Computed values

## F adsorbed on clean Ru(101̄0), coverage 1.1 nm⁻², reaction 1/2 F2(g) → F(surface), 0.92 nm² surface cell
RPBE//r2SCAN+rVV10 results
remark: r2SCAN+rVV10 missed its lab check; r2SCAN+rVV10's magnetism here may be an artefact
avg. reaction energy, zero to current coverage: -3.07 eV

## 4H-SiC [P63mc], Cd on C's site, 4H polytype, hexagonal (h) C site, neutral, 2 unpaired electrons, averaged over directions
r2SCAN + T-matrix and Boltzmann transport results
remark: this method missed its lab check; leaves out scattering by the defect's spin or reorientation
defect density required to reduce the lattice thermal conductivity by 10% at 300 K: 1.7e+18 per cm³
defect density required to reduce the lattice thermal conductivity by 50% at 300 K: 2.6e+19 per cm³